r2SCAN gives LaRhCuGe₂ (I-4m2, #119) a volume of 19 Å³/atom.

r2SCAN+rVV10 gives Cs3AgO2 (Pnnm) a formation energy of -1.1 eV/atom.

r2SCAN predicts that CuAu6In2 (P42/mnm) has a mean Bader charge (Cu) of 0.28 e, a mean Bader charge (Au) of -0.35 e and a mean Bader charge (In) of 0.91 e.

r2SCAN shifted to the HSE06 gap predicts that RbKNa₂O₂ (P-3m1, #164) has an onset of direct absorption at 1 per μm of 3.28 eV, a calculated onset above band gap of 0.03 eV, an onset of direct absorption at 10 per μm of 4.23 eV, a direct absorption at 589 nm of 0.00 per μm and an efficiency of an ideal solar cell 0.5 μm thick by direct absorption of 2.4 %.

r2SCAN+rVV10 gives KPSe₂S (Immm, #71) an electron mass (along a) of 0.46 m_e, an electron mass (along c) of 0.59 m_e and an electron mass (along b) of 3.1 m_e.

r2SCAN predicts that ZnIn5S8 (F-43m) has a states at the Fermi level of 0.20 per eV per atom.

r2SCAN predicts that BaPd₂Ag₃ (P6/mmm, #191) has a states at the Fermi level of 0.28 per eV per atom.

r2SCAN predicts that NaLi₈NSe₃ (Pm-3m, #221) has a mean Bader charge (Na) of 0.81 e, a mean Bader charge (Li) of 0.87 e, a mean Bader charge (N) of -2.51 e and a mean Bader charge (Se) of -1.75 e.

r2SCAN predicts that CrIr₃ (Pm-3m, #221) has a mean Bader charge (Cr) of 1.14 e and a mean Bader charge (Ir) of -0.38 e.

r2SCAN+rVV10 predicts that GeBr₂ (germanium(II) bromide) (Cmce, #64) has a nearest neighbours (Ge–Br) of 2.81 Å.

r2SCAN predicts that ullmannite-type PdSbS has a reflectance (450 nm) of 41 %, a reflectance (550 nm) of 38 %, a reflectance (633 nm) of 48 % and a reflectance (650 nm) of 49 %.

r2SCAN gives Hf₆RuTe₂ (P-62m, #189) a states at the Fermi level per eV per atom of its element (Hf 5d) of 0.60, a states at the Fermi level per eV per atom of its element (Ru 4d) of 0.39, a states at the Fermi level per eV per atom of its element (Te 5s) of 0.010 and a states at the Fermi level per eV per atom of its element (Te 5p) of 0.039.

r2SCAN+rVV10 predicts that GaTa₄Te₄Se₄ (F-43m, #216) has a formation energy of -0.7 eV/atom.

r2SCAN predicts that TlBa₃RhO₆ (R-3c, #167) has a hole mass (in the ab plane) of 9.7 m_e and a hole mass (along c) of 1.5 m_e.

r2SCAN gives PdAu4Zn (C2/m) a permittivity at 633 nm (ε1) of -8.6 and a permittivity at 633 nm (ε2) of 11.

r2SCAN+rVV10 gives RbNa₃Au₂Sb₂ (Pm, #6) a hole mass (at 2° from c) of 0.80 m_e, a hole mass (along b) of 0.88 m_e and a hole mass (at 2° from the normal to the bc plane) of 3.8 m_e.